TiO2 in the rutile structure with Si occupying 4 of the Ti sites in 8 formula units (one quasi-random cell, stress-free, space group Cm, the ideal rutile cell's axes a ≤ b) was studied in DFT-LDA (remark: not checked against measurements; undoped rutile TiO2 comes out much too soft; includes local shifts around the defects), where its mean polar displacement of Ti along a equals 0.052 Å, its mean polar displacement of Ti along b equals 0.052 Å and its mean polar displacement of Ti along c equals 0.002 Å.
(Al + Ta)-doped rutile TiO2 (8-f.u. cell, Ti sites substituted with 1 Al and 1 Ta) (lowest arrangement found, (110) film clamped to the lattice of IrO2, space group Cm, the ideal rutile cell's axes a ≤ b) was studied in DFT (PBEsol) (remark: not checked against measurements; for one orientation of the dopants; undoped rutile TiO2 comes out much too soft; includes local shifts around the defects), where its mean polar displacement of Ti along a equals 0.042 Å, its mean polar displacement of Ti along b equals 0.042 Å and its mean polar displacement of Ti along c equals 0.165 Å.
(N + F)-doped rutile TiO2 (8-f.u. cell, O sites substituted with 1 N and 1 F) (lowest arrangement found, stress-free, space group Cm, the ideal rutile cell's axes a ≤ b) was studied in DFT (PBEsol) (remark: not checked against measurements; undoped rutile TiO2 comes out much too soft; includes local shifts around the defects), where its mean polar displacement of Ti along a equals 0.013 Å, its mean polar displacement of Ti along b equals 0.013 Å and its mean polar displacement of Ti along c equals 0.027 Å.
a SrTiO3-based perovskite alloy with 2 Y on the Sr sublattice and 2 Al on the Ti sublattice per 8 formula units (one quasi-random cell, stress-free, space group P1, pseudocubic axes a ≤ b ≤ c) was studied in r2SCAN+rVV10 (remark: not checked against measurements; omits the quantum motion that keeps real SrTiO3 non-polar; includes local shifts around the defects), where its mean polar displacement of Ti along a equals 0.010 Å, its mean polar displacement of Ti along b equals 0.054 Å and its mean polar displacement of Ti along c equals 0.029 Å.
Within DFT (PBEsol), rutile TiO2 with 1 Ca for Ti and 2 interstitial H in 8 formula units (lowest arrangement found, stress-free, space group Cm, the ideal rutile cell's axes a ≤ b) (remark: not checked against measurements; undoped rutile TiO2 comes out much too soft; includes local shifts around the defects) is found to have a mean polar displacement of Ti along a of 0.041 Å, a mean polar displacement of Ti along b of 0.015 Å, a mean polar displacement of Ti along c of 0.000 Å and an ionic polarization from formal charges of 7.6 μC/cm².
Within DFT-LDA, (Al + P)-doped rutile TiO2 (16-f.u. cell, Ti sites substituted with 1 Al and 1 P) (lowest arrangement found, stress-free, space group P1, the ideal rutile cell's axes a ≤ b) (remark: not checked against measurements; the rutile cell can't hold a distortion that may lower it; undoped rutile TiO2 comes out much too soft; includes local shifts around the defects) is found to have a mean polar displacement of Ti along a of 0.022 Å, a mean polar displacement of Ti along b of 0.009 Å and a mean polar displacement of Ti along c of 0.029 Å.
Within r2SCAN+rVV10, SrTiO3 (perovskite, 4 f.u.) with 1 Sc-for-Ti and 1 Nb-for-Ti substitutions (lowest arrangement found, stress-free, space group P1, pseudocubic axes a ≤ b ≤ c) (remark: not checked against measurements; functionals disagree on how polar it is; omits the quantum motion that keeps real SrTiO3 non-polar; includes local shifts around the defects) is found to have a mean polar displacement of Ti along a of 0.058 Å, a mean polar displacement of Ti along b of 0.059 Å and a mean polar displacement of Ti along c of 0.004 Å.
rutile TiO2 with 1 Lu_Ti and 1 H_i per 8-f.u. cell (lowest arrangement found, stress-free, space group P1, the ideal rutile cell's axes a ≤ b) was studied in DFT-LDA (remark: not checked against measurements; undoped rutile TiO2 comes out much too soft; includes local shifts around the defects), where its mean polar displacement of Ti along a equals 0.056 Å, its mean polar displacement of Ti along b equals 0.029 Å, its mean polar displacement of Ti along c equals 0.007 Å and its ionic polarization from formal charges equals 11.3 μC/cm².
Within DFT-LDA, perovskite SrTiO3 with 1 Ta for Ti and 1 N for O in 4 formula units (lowest arrangement found, stress-free, space group P4, pseudocubic axes a ≤ b ≤ c) (remark: not checked against measurements; omits the quantum motion that keeps real SrTiO3 non-polar; includes local shifts around the defects) is found to have a mean polar displacement of Ti along a of 0.000 Å, a mean polar displacement of Ti along b of 0.000 Å and a mean polar displacement of Ti along c of 0.077 Å.
(Sc + Ta)-doped rutile TiO2 (16-f.u. cell, Ti sites substituted with 1 Sc and 1 Ta) (lowest arrangement found, stress-free, space group Fmm2, the ideal rutile cell's axes a ≤ b) was studied in DFT-LDA (remark: not checked against measurements; functionals disagree on how polar it is; undoped rutile TiO2 comes out much too soft; includes local shifts around the defects), where its mean polar displacement of Ti along a equals 0.000 Å, its mean polar displacement of Ti along b equals 0.000 Å, its mean polar displacement of Ti along c equals 0.002 Å and its ionic polarization from formal charges equals 0.0 μC/cm².
perovskite-phase SrTiO3 with Hf occupying 1 of the Ti sites in 4 formula units ((001) film at +1% biaxial strain, space group P1, pseudocubic axes a ≤ b) was studied in r2SCAN+rVV10 (remark: not checked against measurements; for one orientation of the dopants; omits the quantum motion that keeps real SrTiO3 non-polar; includes local shifts around the defects), where its mean polar displacement of Ti along a equals 0.081 Å, its mean polar displacement of Ti along b equals 0.079 Å and its mean polar displacement of Ti along c equals 0.063 Å.
perovskite-phase BaTiO3 with Sn occupying 3 of the Ti sites in 8 formula units (one quasi-random cell, stress-free, space group Cm, pseudocubic axes a ≤ b ≤ c) was studied in r2SCAN+rVV10 (remark: not checked against measurements; includes local shifts around the defects), where its mean polar displacement of Ti along a equals 0.048 Å, its mean polar displacement of Ti along b equals 0.104 Å, its mean polar displacement of Ti along c equals 0.104 Å and its ionic polarization from formal charges equals 13.6 μC/cm².
Within DFT (PBEsol), the rutile modification of TiO2 ((100) film clamped to the lattice of MoO2, space group C2, the ideal rutile cell's axes) (remark: not checked against measurements; undoped rutile TiO2 comes out much too soft) is found to have a mean polar displacement of Ti along a of 0.000 Å, a mean polar displacement of Ti along b of 0.000 Å, a mean polar displacement of Ti along c of 0.001 Å and an ionic polarization from formal charges of 0.3 μC/cm².
CaTiO3 (perovskite, 8 f.u.) with 1 Y-for-Ti and 1 Nb-for-Ti substitutions (lowest arrangement found, stress-free, space group P1, pseudocubic axes a ≤ b ≤ c) was studied in DFT-LDA (remark: not checked against measurements; includes local shifts around the defects), where its mean polar displacement of Ti along a equals 0.029 Å, its mean polar displacement of Ti along b equals 0.004 Å and its mean polar displacement of Ti along c equals 0.010 Å.
perovskite SrTiO3 with 2 N for O and 1 O vacancy in 8 formula units (lowest arrangement found, stress-free, space group Pm, pseudocubic axes a ≤ b ≤ c) was studied in r2SCAN+rVV10 (remark: not checked against measurements; functionals disagree on whether it's polar; omits the quantum motion that keeps real SrTiO3 non-polar; includes local shifts around the defects), where its mean polar displacement of Ti along a equals 0.000 Å, its mean polar displacement of Ti along b equals 0.002 Å and its mean polar displacement of Ti along c equals 0.056 Å.
rutile TiO2 ((110) film clamped to the lattice of RuO2, space group Cmm2, the ideal rutile cell's axes a ≤ b) was studied in DFT-LDA (remark: not checked against measurements; undoped rutile TiO2 comes out much too soft), where its mean polar displacement of Ti along a equals 0.000 Å, its mean polar displacement of Ti along b equals 0.000 Å and its mean polar displacement of Ti along c equals 0.140 Å.
TiO2 in the rutile structure with Ce occupying 2 of the Ti sites in 8 formula units (one quasi-random cell, stress-free, space group P1, the ideal rutile cell's axes a ≤ b) was studied in r2SCAN+rVV10 (remark: not checked against measurements; the rutile cell is partly reconstructed; undoped rutile TiO2 comes out much too soft; includes local shifts around the defects), where its mean polar displacement of Ti along a equals 0.067 Å, its mean polar displacement of Ti along b equals 0.053 Å and its mean polar displacement of Ti along c equals 0.026 Å.
a perovskite SrTiO3/SrHfO3 (111) superlattice (2 and 2 cation planes in turn, stress-free, space group Pc, pseudocubic axes a ≤ b ≤ c) was studied in DFT-LDA (remark: not checked against measurements; omits the quantum motion that keeps real SrTiO3 non-polar), where its mean polar displacement of Ti along a equals 0.015 Å, its mean polar displacement of Ti along b equals 0.006 Å, its mean polar displacement of Ti along c equals 0.006 Å and its ionic polarization from formal charges equals 0.3 μC/cm².
Within DFT (PBEsol), a rutile-based superlattice of TiO2 and SiO2 layered parallel to the (110) plane (1 and 1 cation planes in turn, stress-free, space group Pmm2, the ideal rutile cell's axes a ≤ b) (remark: not checked against measurements; undoped rutile TiO2 comes out much too soft) is found to have a mean polar displacement of Ti along a of 0.000 Å, a mean polar displacement of Ti along b of 0.000 Å and a mean polar displacement of Ti along c of 0.061 Å.
a rutile TiO2 supercell of 12 formula units containing 1 titanium vacancy and 4 Ta substituting for Ti (lowest arrangement found, stress-free, space group Pm, the ideal rutile cell's axes a ≤ b) was studied in r2SCAN+rVV10 (remark: not checked against measurements; the rutile cell can't hold a distortion that may lower it; functionals disagree on whether it's polar; undoped rutile TiO2 comes out much too soft; includes local shifts around the defects), where its mean polar displacement of Ti along a equals 0.002 Å, its mean polar displacement of Ti along b equals 0.003 Å, its mean polar displacement of Ti along c equals 0.000 Å and its ionic polarization from formal charges equals 0.4 μC/cm².
rutile-structured TiO2 with 2 indium substituted for titanium and 1 missing oxygen atom per 8 formula units (lowest arrangement found, stress-free, space group Imm2, the ideal rutile cell's axes a ≤ b) was studied in r2SCAN+rVV10 (remark: not checked against measurements; undoped rutile TiO2 comes out much too soft; includes local shifts around the defects), where its mean polar displacement of Ti along a equals 0.067 Å, its mean polar displacement of Ti along b equals 0.067 Å, its mean polar displacement of Ti along c equals 0.000 Å and its ionic polarization from formal charges equals 10.2 μC/cm².
Ca-doped anatase TiO2 with 1 Ca substituting for Ti and 1 oxygen vacancy per 16 formula units (lowest arrangement found, stress-free, space group Pm, the ideal anatase cell's axes a ≤ b) was studied in r2SCAN+rVV10 (remark: not checked against measurements; functionals give different space groups; includes local shifts around the defects), where its mean polar displacement of Ti along a equals 0.000 Å, its mean polar displacement of Ti along b equals 0.009 Å and its mean polar displacement of Ti along c equals 0.004 Å.
rutile TiO2 with 1 B for Ti and 1 interstitial H in 8 formula units (lowest arrangement found, stress-free, space group P1, the ideal rutile cell's axes a ≤ b) was studied in r2SCAN+rVV10 (remark: not checked against measurements; undoped rutile TiO2 comes out much too soft; includes local shifts around the defects), where its mean polar displacement of Ti along a equals 0.000 Å, its mean polar displacement of Ti along b equals 0.030 Å and its mean polar displacement of Ti along c equals 0.071 Å.
Within DFT (PBEsol), anatase TiO2 with 1 La for Ti and 1 interstitial H in 8 formula units (lowest arrangement found, stress-free, space group P1, the ideal anatase cell's axes a ≤ b) (remark: not checked against measurements; includes local shifts around the defects) is found to have a mean polar displacement of Ti along a of 0.039 Å, a mean polar displacement of Ti along b of 0.029 Å and a mean polar displacement of Ti along c of 0.054 Å.
Within DFT (PBEsol), rutile-structured TiO2 with 2 aluminum substituted for titanium and 1 missing oxygen atom per 16 formula units (lowest arrangement found, (101) film strained 50% of the way to the lattice of MoO2, space group P1, the ideal rutile cell's axes) (remark: not checked against measurements; the rutile cell can't hold a distortion that may lower it; for one orientation of the dopants; undoped rutile TiO2 comes out much too soft; includes local shifts around the defects) is found to have a mean polar displacement of Ti along a of 0.017 Å, a mean polar displacement of Ti along b of 0.024 Å and a mean polar displacement of Ti along c of 0.055 Å.
CaTiO3 perovskite (2 Ga_Ti + 1 O vacancy per 8 f.u.) (lowest arrangement found, stress-free, space group Pm, pseudocubic axes a ≤ b ≤ c) was studied in DFT-LDA (remark: not checked against measurements; includes local shifts around the defects), where its mean polar displacement of Ti along a equals 0.029 Å, its mean polar displacement of Ti along b equals 0.014 Å and its mean polar displacement of Ti along c equals 0.000 Å.
rutile-structured TiO2 with 2 lutetium substituted for titanium and 1 missing oxygen atom per 16 formula units (lowest arrangement found, stress-free, space group P1, the ideal rutile cell's axes a ≤ b) was studied in DFT-LDA (remark: not checked against measurements; the rutile cell can't hold a distortion that may lower it; undoped rutile TiO2 comes out much too soft; includes local shifts around the defects), where its mean polar displacement of Ti along a equals 0.039 Å, its mean polar displacement of Ti along b equals 0.037 Å and its mean polar displacement of Ti along c equals 0.014 Å.
Within r2SCAN+rVV10, perovskite-phase SrTiO3 with Ba occupying 1 of the Sr sites in 4 formula units ((001) film at +2% biaxial strain, space group Pmm2, pseudocubic axes a ≤ b) (remark: not checked against measurements; functionals give different space groups; for one orientation of the dopants; omits the quantum motion that keeps real SrTiO3 non-polar; includes local shifts around the defects) is found to have a mean polar displacement of Ti along a of 0.127 Å, a mean polar displacement of Ti along b of 0.127 Å and a mean polar displacement of Ti along c of 0.000 Å.
perovskite SrTiO3 with 4 La for Sr and 4 Sc for Ti in 8 formula units (one quasi-random cell, stress-free, space group P1, pseudocubic axes a ≤ b ≤ c) was studied in DFT-LDA (remark: not checked against measurements; omits the quantum motion that keeps real SrTiO3 non-polar; includes local shifts around the defects), where its mean polar displacement of Ti along a equals 0.037 Å, its mean polar displacement of Ti along b equals 0.027 Å and its mean polar displacement of Ti along c equals 0.053 Å.
perovskite-phase BaTiO3 with Hf occupying 6 of the Ti sites in 8 formula units (one quasi-random cell, stress-free, space group P4mm, pseudocubic axes a ≤ b ≤ c) was studied in r2SCAN+rVV10 (remark: not checked against measurements; includes local shifts around the defects), where its mean polar displacement of Ti along a equals 0.000 Å, its mean polar displacement of Ti along b equals 0.000 Å and its mean polar displacement of Ti along c equals 0.163 Å.
(Ta, N) co-doped anatase TiO2 (1 Ta_Ti + 1 N_O in 8 f.u.) (lowest arrangement found, stress-free, space group Cm, the ideal anatase cell's axes a ≤ b) was studied in r2SCAN+rVV10 (remark: not checked against measurements; includes local shifts around the defects), where its mean polar displacement of Ti along a equals 0.000 Å, its mean polar displacement of Ti along b equals 0.006 Å, its mean polar displacement of Ti along c equals 0.026 Å and its ionic polarization from formal charges equals 4.0 μC/cm².
rutile-structured TiO2 with 2 scandium substituted for titanium and 1 missing oxygen atom per 8 formula units (lowest arrangement found, (110) film at 0% biaxial strain, space group Imm2, the ideal rutile cell's axes a ≤ b) was studied in DFT-LDA (remark: not checked against measurements; for one orientation of the dopants; undoped rutile TiO2 comes out much too soft; includes local shifts around the defects), where its mean polar displacement of Ti along a equals 0.048 Å, its mean polar displacement of Ti along b equals 0.048 Å, its mean polar displacement of Ti along c equals 0.000 Å and its ionic polarization from formal charges equals 6.5 μC/cm².